formula; symmetry; case; theory; remark; result
the reaction Co(CO)3(NO)* → Co(CO)3* + NO* on Al/Co-terminated CoAl(110) precovered with 4.4 CO per nm²; -; 0.91 nm² cell; harmonic transition-state theory on optB88-vdW//rev-vdW-DF2; "the same calculation in rev-vdW-DF2 missed its lab check on clean surfaces' barriers; the saddle has no imaginary mode on a rigid slab; may be too fast, as any rise to the separated fragments isn't counted"; "log10 of the rate constant of the forward reaction in s⁻¹ at 200 °C 9.9; log10 of the rate constant of the forward reaction in s⁻¹ at 300 °C 10.5; log10 of the rate constant of the forward reaction in s⁻¹ at 400 °C 10.8; log₁₀ of the reaction probability per gas-surface collision at 300 °C, without blocking by the layer 0.0"
bare tetragonal SrTiO3(001), SrO-ended; -; ordered monolayer of the alcohol C4H10O (R-OH → RO* + H*, R = butyl, H* on a surface anion), grafting density 3.3 molecules/nm², 1 per simulation cell; optB88-vdW on rev-vdW-DF2 geometries; "this kind of calculation missed its lab check; such changes were mostly too negative"; work function change upon coating (vacuum level shift, no band bending) 1.17 eV
β-Si3N4(0001) (6.0 NH2/nm², 6.0 NH/nm²); -; "O atom (in a molecule with no bond to the surface; bonded to H and C; accepting an H bond from N, donating an H bond to N) of intact adsorbed tBuCOOH, coverage 0.67 × 10¹⁴ cm⁻²"; HSE06 ΔSCF on r2SCAN+rVV10 geometries; not checked against measurements; core-level O 1s binding-energy shift (relative to O bonded to H and C in gaseous tBuCOOH) -3.23 eV
bare molybdenum (110) substrate; -; "band of the bend of SiH bonded to four Mo (the lower in wavenumber of 2 such; one mode per cell) at the reacting site after the step SiH3* → SiH2* + H* (earlier: SiH4 dissociates at its bond to H), A_cell = 1.1 nm²"; rev-vdW-DF2; "such values missed their lab check in r2SCAN+rVV10; the product may have lower forms"; band position (harmonic approximation) 436 cm⁻¹
gaseous Sc(MeCp)3; -; name: tris(methylcyclopentadienyl)scandium; G0W0@ωB97X-D3(BJ)//ωB97X-D3(BJ); not checked against measurements; "ionisation energy of occupied level 1, counted from the highest, degenerate levels grouped 6.8 eV; ionisation energy of occupied level 2, counted from the highest, degenerate levels grouped 8.1 eV; ionisation energy of occupied level 3, counted from the highest, degenerate levels grouped 8.4 eV; ionisation energy of occupied level 4, counted from the highest, degenerate levels grouped 8.8 eV; ionisation energy of occupied level 5, counted from the highest, degenerate levels grouped 12.1 eV; ionisation energy of occupied level 6, counted from the highest, degenerate levels grouped 12.1 eV"
diamond cubic Si; Fd-3m; In on Si's site next to interstitial Cr, charge 0, spin 5/2, about C3v symmetry, nucleus: Cr with 9 Si at 2.50 to 2.81 Å and 1 In at 2.64 Å, part of the defect and with the most spin; PBEsol on HSE06 geometries; -; ∫(ρ↑ − ρ↓) dV over the atom's Voronoi cell 3.290 electrons
gas-phase reaction GaF3 + PH3 → Ga(PH2)F2 + HF; -; -; transition-state theory with Eckart tunneling on PW6B95-D3(BJ)//ωB97X-D3(BJ); the same calculation in ωB97M-V missed its lab check on rates; "log₁₀[k_∞(100 °C)/(cm³ molec⁻¹ s⁻¹)] -18.4; log₁₀[k_∞(200 °C)/(cm³ molec⁻¹ s⁻¹)] -17.3; log₁₀[k_∞(300 °C)/(cm³ molec⁻¹ s⁻¹)] -16.5; log₁₀[k_∞(400 °C)/(cm³ molec⁻¹ s⁻¹)] -15.9"
the aqueous cleavage of the Si-N bond of Si(CH3)(NH2)2-NHSiH3 (a cluster model of SiCN) by H3PO4 with H3O⁺; -; 3 further explicit waters, etchant at 1 mol/L, its parts already together, associative path; PBE0-D3(BJ)/SMD//B3LYP-D4; this method missed its lab check; ΔG_PC relative to isolated reactants (T = 25 °C) -90.3 kJ mol⁻¹
Si–Si bond rupture on H₂O attack in aqueous medium (silicon represented by the cluster Si(OH)3–SiH2F); -; model with 3 extra explicit waters, reacting associatively in pure water; PBE0-D3(BJ)/SMD//B3LYP-D4; this method missed its lab check; ΔG_PC relative to isolated reactants (T = 25 °C) -90.0 kJ mol⁻¹
amorphous oxide with a metal composition of In:Ga:Zn = 1:2:1; -; O atom (bonded to 1 In, 1 Ga and 1 Zn at 1.82 to 2.05 Å), pristine, quenched model 6; LAK on r2SCAN geometries; "such values missed their lab check; a learned potential made the glass"; ¹⁷O C_Q 4.63 MHz
amorphous oxide with a metal composition of In:Ga:Zn = 2:1:3; -; "Ga atom (bonded to 5 O; 2.91 Å from the defect) at an O vacancy (charge 0; the missing O was bonded to 2 In and 1 Zn; nearest metals Zn at 1.3 Å, In at 2.1 Å, In at 2.2 Å, Ga at 2.9 Å and Ga at 3.0 Å)"; HSE06 on r2SCAN geometries; "such values missed their lab check; a learned potential made the glass"; ⁷¹Ga QCC (C_Q) 9.9 MHz
bare ruthenium (0001) substrate; -; band of the S-C stretch of CH2 bonded to C and S (one mode per cell) at the reacting site after the step EtSH → SEt* + H* (EtSH dissociates at a bond to H), A_cell = 1.0 nm²; DFT-PBEsol; "such values missed their lab check in r2SCAN+rVV10; the product may have lower forms"; band position (harmonic approximation) 628 cm⁻¹
Ru2Al3 intermetallic; I4/mmm, #139; Na in solid solution, element-rich limits at μ_i = μ_i(pure element) or where a vacancy formation energy reaches zero, other compounds neglected; RPBE on r2SCAN geometries; "the same calculation in r2SCAN missed its lab check; this route is in doubt"; "equilibrium activation energy Q for diffusion via Ru vacancies in the Ru-rich limit, measured from its lowest-energy site 5.72 eV; equilibrium activation energy Q for diffusion via Al vacancies in the Ru-rich limit, measured from its lowest-energy site 2.69 eV; equilibrium activation energy Q for diffusion via Ru vacancies in the Al-rich limit, measured from its lowest-energy site 3.06 eV; equilibrium activation energy Q for diffusion via Al vacancies in the Al-rich limit, measured from its lowest-energy site 5.64 eV"
Zn_Al point defect close to the interface of amorphous Al2O3 on amorphous InGaZnO4; -; interface 2, depth 4.9 Å into a-Al2O3, 5 oxygen neighbors; TASK; "one site in one model; shallow levels aren't counted"; "thermodynamically stable charge state with E_F at the valence band maximum of amorphous InGaZnO4 0.00 e; stable charge state with the Fermi level at the conduction band minimum of a-InGaZnO4 -1 e"
CdCl2 on SnSe2, parallel, at the midpoint between AbC AbC and AbC BcA stacking; -; stacking sequence read from the bottom up, capital letters denote anions, lattice-matched by strain; HSE06-D3(BJ) on r2SCAN+rVV10 geometries; "not checked against measurements; sensitive to the layer spacing, which this method didn't relax"; E − E(AbC AbC) 19.44 meV per unit cell
a free-standing (110) film of 6 cation layers cut from rutile (P42/mnm) TiO2; -; 2×1 cell, bare, doped with 2 Dy for Ti and 1 O vacancy per 38 Å² cell, dopants in the outermost cation layer; r2SCAN+rVV10; "not checked against measurements; includes a lasting rearrangement of the host"; "effective coordination number averaged over Dy sites 6.25; avg. bond length (Dy) 2.285 Å; mean net atomic charge of Dy from Bader analysis 2.12 e; shortest Dy–Dy distance 3.17 Å; minimum distance between Dy and the oxygen vacancy 1.46 Å; mean per-bond change in bond vector at large distances from the dopants 0.03 Å"